Calculated properties

We ran BEEF-vdW on the (110) surface of TiW (space group Cmme) (6.4 Å film) and found that its computed band gap is 0.00 eV.

When Al₂BAs₃ (space group I4̄m2) is calculated with N12-SX, the computed band gap is 1.57 eV.

We ran HSE06 on Cs₄TeSeO₈ (space group Cmmm) and found that its computed band gap is 1.80 eV.

We ran AM05 on the (001) facet of Zn₂V₃N (space group P4₁32) (6.5 Å film) and found that its computed band gap is 0.00 eV.

We ran LDA on Ta₂ZnCaN₂O₄ (space group I4̄2m) and found that its computed band gap is 0.70 eV.

We ran MS0 on an isolated sheet of PbClI (space group P3m1) (2 layers) and found that its computed band gap is 3.06 eV.

When Ag₂Ca₃ (space group P4/mbm) is calculated with r2SCAN, the computed band gap is 0.00 eV.

When the (100) facet of ordered In₀.₂Ga₀.₈Sb (space group Imm2) (4.4 Å film) is calculated with HSE06, the computed band gap is 1.54 eV.

We ran HSE12+SOC on NbTiSe (space group P4/nmm) and found that its computed band gap is 0.00 eV.

We ran mBEEF on the (112̄0) facet of PdBaSbO₆ (space group P312) (10.5 Å film) (remark: doubtful: the gap is so narrow that the bands may be crossed or inverted) and found that its computed band gap is 0.06 eV.

When the (100) surface of Mg2Cd3Se2Te3 (space group I-4m2) (6.7 Å film) is calculated with r2SCAN, the computed band gap is 2.04 eV.

We ran B3LYP on ordered Zn₀.₁₂₅Cd₀.₈₇₅S₀.₂₅Se₀.₅Te₀.₂₅ (space group Imm2) and found that its computed band gap is 1.23 eV.

We ran HISS+SOC on the (110) surface of Sr2AuSb (space group Fm-3m) (8.2 Å film) and found that its computed band gap is 0.33 eV.

We ran HSEsol on the (100) facet of Co₄ScSb₂ (space group P4₂/mnm) (3.6 Å film) and found that its computed band gap is 0.00 eV.

We ran r2SCAN on the (110) facet of SnMoTi (space group I4/mmm) (8.9 Å film) and found that its computed band gap is 0.00 eV.

When Ta5Cu4Ge4 (space group I4/m) is calculated with r2SCAN+SOC, the computed band gap is 0.00 eV.

When a sheet of Pt3TaTeSe7 (space group Pm) (2 layers) is calculated with HSE06+D3(BJ), the computed band gap is 0.00 eV.

When a (001)-oriented slab of CuNb₂ (about 9 Å thick, with Cr for the outermost Nb) is calculated with HISS, the computed band gap is 0.00 eV.

We ran LDA on the (100) facet of Sn₂ZnBeAs₄ (space group I4̄) (14.3 Å film) and found that its computed band gap is 0.88 eV.

We ran HSE06 on the (001) surface of CaIn2Ir4Sn4 (space group I-42m) (4.8 Å film) and found that its computed band gap is 0.00 eV.

When Fe₁₀Si (space group C2/m) is calculated with HSE06, the computed band gap is 0.00 eV.

When AuCs₅AsP (space group R3m) is calculated with DD-r2SCANH, the computed band gap is 1.65 eV.

We ran HSE06 on the (100) facet of ZnSr₂PAs (space group Cmc2₁) (8.4 Å film) and found that its computed band gap is 1.19 eV.

We ran BLYP on the (110) facet of L21 CuNi₂Sb (6.3 Å film) and found that its computed band gap is 0.00 eV.